Compound, Case, Method, Remark, Result
vacuum-separated Hf₀.₅Zr₀.₅O₂ (1̄11) slab containing 6 cation layers and constructed from the monoclinic structure (space group P21/c), "Hf and Zr in alternate planes, bare, doped with 1 Ge for Hf per 44 Å² cell, dopants in the middle layers", r²SCAN on r²SCAN+rVV10 geometries, not checked against measurements, energy to incorporate germanium from rutile-structured GeO₂ while expelling monoclinic HfO₂ 1.136 eV per Ge; unsigned change in vacuum-level step relative to the undoped film 0.03 eV
unsupported 6-cation-layer (001) slab cleaved from ferroelectric o-ZrO₂ (Pca21), "1 Ge_Zr per 1×2 surface cell (53 Å²) in cation layer 1 from the P+ surface, 2 × (OH⁻ on P+, H⁺ on P−) adsorbed per cell, polar axis ∥ [001]", PBEsol on r²SCAN+rVV10 geometries, not checked against measurements, energy to incorporate germanium from rutile-structured GeO₂ while expelling monoclinic ZrO₂ -0.380 eV per Ge